formula, space group, case, functional, remark, total magnetic moment per atom [μB/atom]
IrCo₇, #139, -, TM, -, 1.71
NpOSe, P4/nmm, -, GGA-PBEsol, -, 1.00
Ba4IrO6, R-3c, -, HLE17, -, 0.09
MoRb₂OCl₅, #107, +1% biaxial strain in the (110) plane, r²SCAN, -, 0.11
FeCoAl2, P4/mmm, P4/mmm order with 67% unlike pairs, r2SCAN+rVV10, doubtful, 0.20
Fe₄WV, #216, -, GGA-PBEsol, -, 0.44
C12H36Cl12O6S6Tc3, P-1, at 3 GPa, r²SCAN, -, 0.12
CrMnTiO₆, #149, +2.4% shear strain between [0001] and [1-100], r²SCAN, not the ground state, 0.56